compound	space group	system	method	remark	result
one substitutional niobium atom on the molybdenum sublattice 2.4 Å below the hexagonal MoSi2(10-11) surface terminated by silicon	-	-	BEEF-vdW on rescaled rev-vdW-DF2 geometries	the same calculation in rev-vdW-DF2 missed its lab check on pure metals	formation energy of substitutional Nb on the Mo site (referenced to the elemental solids) 0.06 eV; solute segregation energy (zero at the corresponding site 4.6 Å deep, negative where this site is more stable) 0.19 eV
amorphous In-Zn oxide (In:Zn = 1:1)	-	O atom (of a hydroxyl; neighbours In at 2.08 Å (which has 5 O), In at 2.29 Å (6 O), In at 2.44 Å (6 O); H at 0.971 Å; 0.97 Å from the defect) at interstitial H (charge -1; as a hydroxyl; nearest metals In at 2.6 Å, In at 2.7 Å, In at 3.2 Å, In at 3.2 Å and In at 3.4 Å)	r2SCAN ΔSCF	a learned potential made the glass; it may ionize in a larger cell; metals trap two of the electrons, and in HSE06 such forms are almost never as stable as charge +1; without the cell's charged background, about 0.2 eV higher per unit of positive charge	E_B(O 1s) − ⟨E_B(O 1s, defect-free film)⟩ 1.56 eV
α-beryllium oxide	-	Li_Be–V_Be complex, lowest-energy configuration for each charge state	r2SCAN	not checked against measurements	minimum principal component of the elastic dipole tensor for q = 0 (positive = expansive) 8.0 eV; middle principal value of the elastic dipole tensor P_ij at q = 0 (positive = expands the crystal) 9.7 eV; P_1 in the 0 charge state (elastic dipole principal values ordered P_1 ≥ P_2 ≥ P_3, positive for dilatation of the crystal) 10.6 eV
GaN (gallium nitride)	-	Mn_Ga–Li_i complex, charge 0, spin 5/2, about Cs symmetry, nucleus: Ga with 4 N at 1.91 to 1.97 Å, 3.04 Å from the atom with the most spin	HSE06	the isotropic part lacks core polarization	smallest-magnitude principal value of the ⁶⁹Ga hyperfine tensor 7.27 MHz; gallium-69 hyperfine parameter along the principal axis of second-strongest coupling 8.02 MHz; ⁶⁹Ga A-tensor eigenvalue of largest magnitude 9.83 MHz
hydroxylated anatase TiO2 (001) facet with 4.7 singly coordinated OH groups per nm²	-	Ti atom (in C8H25N4Ti; bonded to 4 N, and to O of the surface) of reacted Ti(NMe2)4 (turned into C8H25N4Ti (with H from the slab, on O)), adsorbed at a surface density of 0.78 × 10¹⁴ per cm²	HSE06 ΔSCF on r2SCAN+rVV10 geometries	its lab check passed, but had no case like this; the real surface's full reconstruction is left out; other products may be lower; less sure for a transition metal in a compound	Ti 2p3/2 chemical shift referenced to the substrate's own Ti 2p3/2 line -2.03 eV
amorphous HfO2 on amorphous In3GaZn2O8	-	O vacancy with added 2 H (charge +4; 0.3 Å into the amorphous In3GaZn2O8 from the interface; nearest its centre are O at 1.1 Å, Zn at 1.3 Å and H at 2.4 Å) in a stack	PBEsol on HSE06 geometries	atoms' shifts narrowly missed their lab check; one small model of the interface; includes a wider rearrangement of the stack; the passivant doesn't stay bonded at the defect	initial-state O 1s XPS shift produced by the defect at a single atomic site 4.0 Å from its center 0.94 eV; initial-state Zn 2p XPS shift produced by the defect at a single atomic site 4.0 Å from its center 0.79 eV; initial-state O 1s XPS shift produced by the defect at a single atomic site 4.3 Å from its center 0.43 eV; initial-state In 3d XPS shift produced by the defect at a single atomic site 4.4 Å from its center 0.63 eV; initial-state O 1s XPS shift produced by the defect at a single atomic site 4.4 Å from its center 0.57 eV; initial-state Zn 2p XPS shift produced by the defect at a single atomic site 4.6 Å from its center 0.45 eV
the second intermediate in the aqueous cleavage of the Si-O bond of Si(OH)3-OSi(OH)3 (a cluster model of SiO2) by HF	-	4 further explicit waters, etchant at 1 mol/L, associative path; at this point: adduct	B3LYP-D4/C-PCM	-	Si–O(leaving group) distance 1.887 Å; length of the new Si-F bond 1.695 Å; new bond–leaving group bond angle 180 °
amorphous Si3N4 with 4.3 NH2 and 4.3 NH per nm²	-	O atom (in a molecule with no bond to the surface; bonded to H and C; donating an H bond to O) of intact adsorbed hexafluoroacetylacetone (enol), coverage 0.86 per nm²	HSE06 ΔSCF on r2SCAN+rVV10 geometries	not checked against measurements; one small patch, and a learned potential made the glass; the surface is metastable, as it has a lower form; at best metastable, as a reacted form is lower; less sure, as electrons probably drifted into a level that the hole pulls down; a charge-transfer final state, so the main line may lie higher	core-electron binding-energy shift of O 1s relative to O bonded to H and C in Hhfac vapour -2.00 eV
2H-MoS2	P63/mmc	N on S's site next to Ti on Mo's site, 2H polytype, at the measured lattice, charge -1, atom: N with 1 Ti at 1.97 Å and 2 Mo at 1.98 Å, part of the defect	r2SCAN ΔSCF	such values missed their lab check	N 1s core-level binding energy shift relative to substitutional N on the S site in charge state -1 -0.08 eV; N 1s BE shift due to initial-state effects, relative to the N-on-S defect at q = -1 0.15 eV; final-state screening term in ΔE_B(N 1s) relative to N_S(q = -1) -0.23 eV
RhSi (rhodium silicide)	No. 62	one C atom captured by the Si monovacancy, C coordinated by 5 Rh	r2SCAN	-	net Bader charge of carbon -0.57 e; C Bader volume 9.7 Å^3
stibnite antimony sulfide	No. 62	Nb_Sb, Wyckoff position 4c, 5-fold coordinated by S, mean distance 2.70 Å, elemental reservoirs	HSE06	a hybrid suits this metal reservoir poorly; not checked against measurements	formation energy with the Fermi level at midgap -1.71 eV; lowest-formation-energy charge state at midgap 2 e; formation energy E_f of the defect with charge +2 for a Fermi level at the top of the valence band -3.55 eV; formation energy E_f of the defect with charge +1 for a Fermi level at the top of the valence band -2.56 eV; formation energy E_f of the defect with charge 0 for a Fermi level at the top of the valence band -1.29 eV; formation energy E_f of the defect with charge -2 for a Fermi level at the top of the valence band 1.69 eV
the gas-phase protolysis WBr4F + HF → WBr3F2 + HBr	-	-	transition-state theory with Eckart tunneling on ωB97M-V//ωB97X-D3(BJ)	this method missed its lab check on rates; strong spin-orbit coupling is left out	log10 rate constant (cm3 molecule-1 s-1, 100 °C, high-P limit) -14.4; log10 rate constant (cm3 molecule-1 s-1, 200 °C, high-P limit) -14.1; log10 rate constant (cm3 molecule-1 s-1, 300 °C, high-P limit) -13.9; log10 rate constant (cm3 molecule-1 s-1, 400 °C, high-P limit) -13.7
SiO2(101) (α-cristobalite, 4.9 single silanols/nm²)	-	band of the O-H stretch of OH bonded to Hf and Si (one mode per cell) at the reacting site after the step O-H* + Hf(OEt)4 → O-Hf(OEt)3* + EtOH, cell area 1.6 nm²	rev-vdW-DF2	such values missed their lab check in r2SCAN+rVV10; the product may have lower forms	ω_harm 3558 cm^-1
isolated C adatom on Fe(100)	-	-	RPBE	the same calculation in r2SCAN+rVV10 missed its lab check on barriers	activation energy for adatom hopping along the easiest direction 1.222 eV
zinc-blende GeSi	No. 216	Mg_Si, ordered structure, neutral charge state, 2 unpaired electrons, defect concentration 1×10²⁰ cm⁻³	PBEsol (partly with r2SCAN force constants) + T-matrix and Boltzmann transport	the same calculation in r2SCAN missed its lab check; leaves out scattering by the defect's spin or reorientation; the change in the bonds probably reaches beyond the atoms calculated; rough, as its electronic state depends on the k-points; the real, disordered material conducts heat much less well	phonon thermal conductivity at 300 K with the defect's mass mismatch but unchanged force constants 108 W m⁻¹ K⁻¹; phonon thermal conductivity at 300 K with defect-induced force-constant changes but no mass difference 36.6 W m⁻¹ K⁻¹
aqueous-phase reaction of H2O with Ge(OH)2F-GeH3 (Ge cluster model) that breaks the Ge-Ge bond	-	pure water, 3 explicit water molecules added, direct adduct-free alternative to the lowest pathway identified	ωB97M-V/C-PCM//B3LYP-D4	this method missed its lab check; a structure keeps a stray imaginary mode; ωB97M-V's barriers for Ge and SiGe are far above those from measured etch rates	ΔG‡ at 25 °C (maximum rise in G from the reactants or any prior minimum) 169.9 kJ mol⁻¹
gaseous AlCp	-	name: (cyclopentadienyl)aluminium	binary-encounter-Bethe (BEB) theory on Hartree-Fock orbitals with an ωB97M-V threshold	this method missed its lab check	maximum total electron-impact ionization cross section 14.2 Å²
Ti3SiC2 (titanium silicon carbide)	No. 194	tantalum diffusing by the vacancy mechanism, starting from Ta_Si + V_Si, lowest-energy pair with Ta moved to the Ti site	RPBE on r2SCAN geometries	not checked against measurements; activation energies built on it missed their lab check	barrier to migration parallel to the (001) plane 1.17 eV; energy of the highest solute–vacancy exchange transition state above the lowest-energy solute–vacancy pair 1.17 eV
amorphous multicomponent oxide with In, Ga and Zn cations in a mole ratio of 1:2:1	-	O atom (bonded to 2 In, 1 Ga and 1 Zn; to 2 In and 2 Ga without the defect; 3.01 Å from the defect) at an O vacancy holding two H (charge +2; as one H on metal and a hydroxyl; the missing O was bonded to 1 In, 1 Ga and 1 Zn; nearest metals Zn at 1.9 Å, Ga at 2.1 Å, In at 2.9 Å, Ga at 3.3 Å and Ga at 3.3 Å)	LAK on r2SCAN geometries	such values missed their lab check; a learned potential made the glass	¹⁷O NMR quadrupolar coupling parameter C_Q 2.97 MHz
C (carbon)	No. 227	Sn_C–V_C complex, charge 0, spin 1, about D3d symmetry, nucleus: C with 3 C at 1.51 Å and 1 Sn at 2.09 Å, with the most spin, mean of 6 alike	HSE06	-	A(¹³C) principal value (smallest in magnitude) 25.5 MHz; A(¹³C) principal value (second largest in magnitude) 25.5 MHz; principal ¹³C hyperfine coupling constant of largest magnitude 69.7 MHz; core-polarization contribution to the ¹³C isotropic hyperfine coupling constant -17.1 MHz
GaAs (gallium arsenide)	-	C_As–V_As complex, charge -1, spin 1/2, about C1 symmetry, nucleus: As with 4 Ga at 2.44 to 2.49 Å, 2.49 Å from the atom with the most spin	r2SCAN on HSE06 geometries	this charge is never the stable one	quadrupole coupling constant e²qQ/h of ⁷⁵As 24.2 MHz; spin-up minus spin-down electron count in the atom's Voronoi cell 0.056 electrons
rhombohedral LAO	-	Sr_La–H_i complex, lowest-energy configuration for each charge state	HSEsol	rough, as the host's stress is far from linear; depends on the cell's size; not checked against measurements	minimum principal component of the elastic dipole tensor for q = 0 (positive = expansive) -8.3 eV; middle principal value of the elastic dipole tensor P_ij at q = 0 (positive = expands the crystal) 1.8 eV; P_1 in the 0 charge state (elastic dipole principal values ordered P_1 ≥ P_2 ≥ P_3, positive for dilatation of the crystal) 18.4 eV
the gas-phase addition MoO2(acac)2 + Si2H6 → Mo(SiH3O)2(acac)2	-	acac: acetylacetonate	PW6B95-D3(BJ)//ωB97X-D3(BJ)	not checked against measurements	reaction enthalpy ΔH_r (298 K) -230.7 kJ mol⁻¹
AlSb (F-43m) with Be on 1.56% of the Al sites (2.7×10²⁰ cm⁻³)	-	periodic array of neutral dopants, at the undoped r2SCAN+rVV10 lattice, no spin-orbit coupling	TASK on r2SCAN geometries	not checked against measurements	distance of E_F below the VB edge 0.114 eV; E_C − E_F 2.176 eV
F-modified MgO(100) (O → 2 F, 5.7 per nm²), initially bare	-	recoil ejection of F from the surface, topmost F, bonded to 3 Mg atoms of the slab, initial velocity along the outward normal, 1.41 nm² supercell, T = 0 K	r2SCAN molecular dynamics	not checked against measurements; the fragment may still share charge with the slab where its flight was stopped	recoil energy threshold 9.90 eV; threshold recoil energy divided by the unrelaxed removal energy 1.29
subsurface interstitial N under the Ni/Si-terminated NiSi(010) surface	-	axes b < a < c, the most weakly bound atom of an adsorbed layer of 10.4 N atoms/nm² (6 per cell), with the others left on the surface, most stable site 2.15 to 4.3 Å deep	rev-vdW-DF2	-	lowest of three vibrational eigenfrequencies with only the N atom free to move 505 cm^-1; N vib. freq. (fixed host, 2nd highest of 3 modes) 557 cm^-1; highest of the three vibrational frequencies of N (host atoms fixed) 662 cm^-1
m-zirconium dioxide	-	Nb_Zr–Sr_Zr complex, charge -2, spin 1/2, about C1 symmetry, nucleus: O with 1 Nb at 2.04 Å and 2 Zr at 2.08 to 2.14 Å, 2.04 Å from the atom with the most spin	DD-PBE0 on HSE06 geometries	-	a_iso(¹⁷O) 3.18 MHz; anisotropic part b of the ¹⁷O hyperfine interaction (A∥ = a_iso + 2b) -3.57 MHz; ¹⁷O quadrupolar coupling constant C_Q -1.65 MHz; spin-up minus spin-down electron count in the atom's Voronoi cell 0.033 electrons
the aqueous half-reaction [WO2Cl(OH)3]²⁻ + H⁺ + e⁻ ⇌ [WOCl(OH)4]²⁻	-	-	ωB97M-V/SMD//B3LYP-D4 with no outer waters	this method missed its lab check; the method's mean absolute error on like measurements is 0.49 V	E° vs SHE -0.54 V
amorphous InGaZnO4 surface with 6.9 OH groups per nm²	-	band of the antisymmetric N-C stretch of CH2 bonded to C and N (mixed with the rock of CH3 bonded to C; one mode per cell) at the reacting site before the step O-H* + O-SiH2(NEt2)* → (O)2SiH2* + HNEt2 (earlier: SiH2(NEt2)2 binds at O-H and loses NEt2 as HNEt2), cell area 1.2 nm²	rev-vdW-DF2	one small patch, and a learned potential made the glass	d_avg of the bonds involved in the stretching mode 1.478 Å
single bismuth atom supported on bare α-Al2O3(0001)	-	-	r2SCAN+rVV10	-	closest O separation at the energetically most favourable adsorption site 2.29 Å; z_ad − z_top(clean) at the lowest-energy site 2.11 Å; net atomic charge from Bader analysis at the most stable site 0.02 e; abs(μ_spin) on the adatom (Hirshfeld, lowest site) 0.87 μ_B
Al8SbAs7	No. 216	Cu_i, ordered alloy, at the chemical-potential limit that minimizes the defect formation energy, μ_Cu = -0.09 eV referenced to the element	r2SCAN with HSE06 band edges	a lower state may be missing; not checked against measurements	formation energy E_f of the defect with charge +1 for a Fermi level at the top of the valence band 0.50 eV; formation energy E_f of the defect with charge -1 for a Fermi level at the top of the valence band 3.91 eV; formation energy with the Fermi level at midgap 1.33 eV
As monovacancy near the interface of HfO2-capped, Ga-terminated GaAs(001)	-	1.8 Å from interface 1 toward the GaAs bulk, top cation-terminated (001) GaAs/HfO2 boundary, bonds to 4 Ga	r2SCAN	one site in one model; the same calculation in HSE06 missed its lab check	defect effective U parameter centered on charge state +2 -0.54 eV; defect effective U parameter centered on charge state +1 1.03 eV; defect effective U parameter centered on charge state 0 0.07 eV